First-principles data

Crystal  Case  Theory  Remark  Result
O vacancy near the interface of HfO2/SiO2 on the (001) surface of Si  0.3 Å into the Si from interface 1, the upper (001) face of Si against SiO2, total charge 0, reaction: Si-Si + NH3 → Si-NH2 + H-Si  HSE06  one path at one site in one model; the molecule starts bonded to another atom; not checked against measurements  Ea,fwd 3.88 eV; reaction energy 2.53 eV
Ge dangling-bond defect of the Ge_2O≡Ge type near the interface of GeO2 on Ge(001)  0.9 Å into the Ge from interface 1, total charge 0, reaction: Ge• + NH3 → Ge-NH2 + H  HISS  one path at one site in one model; the dangling bond's spin starts on another atom; the bonds that change differ from those named; the released atom ends up bonded, not free; not checked against measurements  Ea,fwd 1.90 eV; back-reaction barrier, Eb,rev 0.45 eV; reaction energy 1.45 eV
Ga dangling bond back-bonded to three As atoms near the Al2O3/In0.5Ga0.5As(110) interface  1.2 Å into the In0.5Ga0.5As from interface 1, the upper (110) face of In0.5Ga0.5As against Al2O3, total charge 0, reaction: Ga• + H2 → Ga-H + H  HSE06  one path at one site in one model; the released atom ends up bonded, not free; not checked against measurements  Ea,fwd 0.69 eV
SiO2/Si(001) (model 3)  Si dangling bond (backed by three Si, a model of the Pb1 centre) near the interface, 1.0 Å into the Si from interface 1, total charge -1, reaction: Si-H → H in one of that atom's back bonds  HISS  one path at one site in one model; a carrier stays in the bands, so the reacting atoms have another charge; the same calculation in HSE06 missed its lab check  Ea,fwd 2.11 eV; back-reaction barrier, Eb,rev 0.09 eV; reaction energy 2.03 eV
intact Al–O bond near the interface between Al2O3 and 4H-SiC(0001)  1.3 Å into the amorphous Al2O3 from interface 1, the Si face, (0001), of 4H-SiC against Al2O3, total charge 0, reaction: among the atoms of Al-O + HF, a step that breaks O-H and forms O-H  r²SCAN  one path at one site in one model; a more direct path may be much lower; not checked against measurements  Ea,fwd 1.10 eV; back-reaction barrier, Eb,rev 0.71 eV
regular Si-N bond adjacent to the Si3N4/Si(001) interface  1.7 Å into the amorphous Si3N4 from interface 2, total charge 0, reaction: among the atoms of Si-N + H2, a step that breaks H-H and forms Si-H and N-H  r²SCAN+rVV10  one path at one site in one model; a more direct path may be much lower; not checked against measurements  Ea,fwd 2.45 eV; back-reaction barrier, Eb,rev 1.16 eV
V_O near the SiO2/GaN interface on the polar faces of GaN  1.1 Å into the amorphous SiO2 from interface 2, the N face, (000-1), of GaN against SiO2, total charge 0, reaction: Si-Si + a free H atom → Si• + H-Si, or a bridge of H  r²SCAN+rVV10  one path at one site in one model; not checked against measurements  Ea,fwd 0.47 eV; back-reaction barrier, Eb,rev 1.65 eV; reaction energy -1.18 eV
a Ge dangling bond (backed by two Ge and one Si) near the interface of SiO2 on relaxed Si0.25Ge0.75(001)  0.5 Å into the Si0.25Ge0.75 from interface 2, total charge 0, reaction: Ge• + HF → Ge-F + H  HSE06  one path at one site in one model; a route with other bond changes is lower; not checked against measurements  Ea,fwd 2.03 eV; back-reaction barrier, Eb,rev 0.52 eV